Calculated properties

formula & symmetry & case & functional & remark & result \\
\hline
Y$_{3}$Co$_{2}$(10$\bar{1}$0) slab & P$\bar{3}$m1, no. 164 & thickness t = 11.9 Å & PBEsol+DMFT & - & long-time d-shell moment in the paramagnet (maximum over sites) 0.153 μ_B; largest instantaneous d-shell magnetic moment 1.437 μ_B; effective mass enhancement 1.192 \\
cubic rhenium(VI) oxide & - & point defect Br$_\text{O}$, substituted fraction x = 1/24 & LDA & - & density of states within about 0.4 eV of the Fermi energy 0.257 states/eV per atom \\
AlP3 & - & (10-11) film, about 10 Å thick, with Ga for the outermost Al & BEEF-vdW & - & conduction band minimum below the vacuum level 4.86 eV \\
ordered Na$_{0.5}$Li$_{0.5}$YF$_{4}$ & Cmcm, no. 63 & point defect O$_\text{F}$ (next to 1 Na and 2 Y), substituted fraction x = 1/16 & PBEsol & - & ΔE$_{sub}$ 4.20 eV \\
iron(II) pyroborate & P$\bar{1}$, no. 2 & point defect V$_\text{O}$[0] (site 2 of 5), 36-atom host supercell & PBEsol & - & density of states within about 0.4 eV of the Fermi energy 0.283 states/eV per atom; spin polarisation near the Fermi level -85.33 %; total magnetization of the cell 31.93 μ_B; largest local spin magnetic moment μ$_{spin}$ 3.538 μ_B \\
HfZr$_{2}$Ga$_{2}$ & P4/mbm, no. 127 & - & r2SCAN & - & density of states within about 0.4 eV of the Fermi energy 0.966 states/eV per atom \\
Ba$_{2}$Ag & I4/mmm, no. 139 & - & r2SCAN & - & density of states within about 0.2 eV of the Fermi energy 0.936 states/eV per atom; average Fermi velocity 3.940 10⁵ m/s \\
MgRuAs & P4/nmm & - & r2SCAN & - & unit cell dimension a 4.145 Å; lattice parameter c 5.927 Å \\
InGa3Se4 & Cm & - & SevenNet-l3i5+D3(BJ) (machine-learned potential) & - & K$_{0}$ 32 GPa \\
Hg$_{2}$Mg$_{2}$Zn$_{2}$SSe$_{5}$ & Cm, no. 8 & - & PET-OMAD-S (machine-learned potential) & - & K$_{0}$ 53 GPa \\
Rb$_{5}$NaO$_{2}$Te & P4/mmm, no. 123 & point defect Cl$_\text{Te}$, substituted fraction x = 1/4 & r2SCAN & doubtful: the moment doesn't fit the electron count, so bands are partly filled on this k-mesh & total magnetization of the cell 0.750 μ_B; largest local spin magnetic moment μ$_{spin}$ 0.012 μ_B \\
CdZnGeO$_{4}$ & I2$_{1}$2$_{1}$2$_{1}$, no. 24 & point defect Ge$_\text{i}$[0], 28-atom host supercell & r2SCAN & - & maximum host-atom displacement 1.525 Å \\
NaLi$_{2}$MoO$_{3}$F$_{3}$ & R3, no. 146 & - & RPA@r²SCAN & doubtful: it includes the strain energy of another functional's geometry & mixing enthalpy with respect to R3 Na$_{3}$MoO$_{3}$F$_{3}$ and R3 Li$_{3}$MoO$_{3}$F$_{3}$ 6.420 meV per atom \\
TaAsO5 & P4/n & (100) surface, 13.3 Å film & r2SCAN & - & conduction band minimum below the vacuum level 5.04 eV \\
Ta$_{2}$CrSe$_{4}$Te$_{2}$ & P3m1, no. 156 & point defect In$_\text{Ta}$ (site 1 of 2), substituted fraction x = 1/8 & PBEsol+DMFT & - & long-time d-shell moment in the paramagnet (maximum over sites) 2.430 μ_B; largest instantaneous d-shell magnetic moment 2.966 μ_B \\
ordered Nb$_{2}$In$_{0.5}$Ga$_{0.5}$B & P$\bar{6}$m2, no. 187 & point defect V$_\text{B}$[0], 32-atom host supercell & r2SCAN & - & density of states within about 0.4 eV of the Fermi energy 0.441 states/eV per atom \\